Computed values

amorphous InGaZnO₄, O atom (bonded to 1 In, 2 Ga and 1 Zn; 3.38 Å from the defect) at an O vacancy holding one H (charge -1; as H on metal; the missing O was bonded to 2 Ga and 1 Zn; nearest metals In at 2.0 Å, In at 2.1 Å, In at 2.4 Å, Ga at 2.8 Å and Ga at 3.5 Å); DFT (r2SCAN) (remark: such values missed their lab check; a learned potential made the glass; it may ionize in a larger cell; metals trap two of the electrons, and in HSE06 such forms are almost never as stable as charge +1); ¹⁷O NMR quadrupolar coupling parameter C_Q -2.12 MHz; quadrupolar asymmetry parameter ηQ 0.79